First-principles data

According to Eliashberg theory (on r2SCAN's linear response, with PBEsol's spin-orbit correction), rhombohedral TaVW5Re in R3m, no. 160 (spin-orbit: if heavy) has an isotropic Eliashberg Tc (r2SCAN, SOC-corrected where applicable) of 0.0 K, a Tc (anisotropic Eliashberg, r2SCAN, any SOC correction included) of 0.0 K, a λep (r2SCAN, with any SOC correction) of 0.15, an Allen-Dynes logarithmic average frequency ωln (r2SCAN, any SOC correction included) of 20.2 meV, a γ (r2SCAN, with SOC correction if any) of 5.91 mJ/(mol K²) and an electron–phonon coupling constant times mean square phonon energy of 75 meV². At the r2SCAN level, trigonal Ba9La2Ti12O36 in P3m1, no. 156 shows a shear modulus of 56 GPa and an E of 146 GPa. According to r2SCAN, rhombohedral NaCu3S8 in R-3, no. 148 (remark: the magnetic order is undecided) has a largest atom-resolved magnetic moment of 0.06 μB, a magnetization of 0.03 T, a modulus of the electron spin polarization P(EF) of 12 % and an energy of the lowest non-ferromagnetic order relative to the ferromagnetic state of 0.0 meV per magnetic atom. At the r2SCAN+rVV10 level, a (110)-oriented tetragonal Sr2NbO4 surface in I4/mmm, no. 139 shows a surface energy per unit area of 1.16 J/m2. According to Boltzmann equation in the hybrid HSE06, hexagonal CaNiCo2O6 in P63/m, no. 176 has a wave-like tunneling fraction of κL at 300 K from the Boltzmann transport equation with HSE06 of 1.00 %, a ratio of κL along the most conductive direction to that along the least conductive at 300 K (Boltzmann transport, HSE06) of 5.54, a lattice contribution to the thermal conductivity at 300 K, minimized over direction (Boltzmann equation, HSE06 hybrid functional) of 10.24 W/mK, a HSE06 mean relative line width of the phonon modes at 300 K from the Peierls-Boltzmann equation of 0.40 % and an average lattice thermal conductivity at 300 K (HSE06) of 41.2 W/mK. At the r2SCAN level, the (10-11) surface of Zr3Nb2Ge3 in P63/mcm shows a WF of 3.52 eV. At the phonons alone in r2SCAN, at 300 K level, rhombohedral MgTi5B4N4 in R-3m, no. 166 (spin-orbit: if heavy) shows a resistivity due to phonon scattering at 300 K, calculated with the r2SCAN functional and any correction for spin-orbit interaction of 63.62 μΩ cm and an electron λ_mfp (300 K, r2SCAN, any SOC correction applied) of 3.2 nm. According to HSE06, InAl11O17 in P63/mmc has a formation energy per atom of -3.01 eV atom⁻¹. According to r2SCAN, averaged at 300 K, over all directions, tetragonal BaAg2GeS4 in I-42m, no. 121 has a ⟨mh*⟩ of 0.59 m_0. At the r2SCAN+rVV10 level, tetragonal Sr4As2O in I4/mmm, no. 139 shows a shear modulus of 37 GPa and an E of 90 GPa. According to r2SCAN+rVV10, orthorhombic AgGa3 in Pmm2, no. 25 has a total magnetic moment per atom of 0.00 μ_B/atom. At the HSE06 level, rhombohedral CsBSe2 in R-3c, no. 167 shows a theoretical bandgap energy of 3.39 eV. At the r2SCAN level, hexagonal Sc4SbS3 in P63/mmc, no. 194 shows a total magnetic moment per atom of 0.00 μ_B/atom. At the G0W0@r2SCAN, before the exciton level, monoclinic GeSiB5 in C2, no. 5 shows a theoretical G0W0 band gap without excitonic effects of 2.09 eV. According to HSE06, hexagonal LaAlTeO6 in P-6c2, no. 188 has a volume per atom of 12.9 Å³ per atom. According to a model fitted to full electron-phonon transport (PBEsol, on bands fitted to HSE06's, with spin-orbit coupling), cubic Zr3N4 (carriers: electrons) has a maximum n-type power factor (direction-averaged, from a model fitted to full matrix elements) of 27 μW/(cm K²).